Computed values

An O atom (bonded to 2 In, 1 Ga and 1 Zn at 1.88 to 2.31 Å) in underdense amorphous InGaZnO₄ of density 4.75 g/cm³ (defect-free, melt-quenched sample 2) was studied in r2SCAN (remark: such values missed their lab check; a learned potential made the glass), where its C_Q (e²qQ/h) of ¹⁷O equals -2.39 MHz and its asymmetry parameter η of the electric field gradient tensor equals 0.80.
[Mn(C₆H₄N₃)(H₂O)₅]+ in water (octahedral, sextet, ligand bound by 1 ring N; ligand, in any protonation state: benzotriazole) was studied in ωB97M-V/SMD//B3LYP-D4 with no outer waters (remark: a structure keeps a stray imaginary mode), where its q_IAO(Mn) equals 1.46 e, its intrinsic atomic orbital charge on the benzotriazole ligand equals -0.74 e, its IAO group charge averaged over the water ligands equals 0.06 e, its most positive H atomic charge (IAO) equals 0.436 e and its spin population at the Mn center equals 4.80.
the Cl-loss channel forming RhBr₂⁻ in DEA to gaseous RhClBr₂ was studied in CCSD(T)//ωB97X-D3(BJ) (remark: not checked against measurements; a ground state's spin is unsure), where its thermodynamic threshold energy at 0 K equals -1.27 eV.
Within r2SCAN molecular dynamics, one impact of a neutral 25 eV Ar atom on a-SiO₂ (free OH areal density 1.4 nm⁻²) (incident along the normal, aimed at a point 0.1 Å from the middle of the widest gap between the top atoms, on a line that passes 0.78 Å from O 3.4 Å below the top and 1.48 Å from Si 3.7 Å below the top, slab at 0 K, at the moment of the greatest force on the projectile) (remark: the total energy wasn't well conserved; one trajectory, not a mean; a learned potential made the glass) is found to have a kinetic energy (KE) of the impinging particle of 13.55 eV.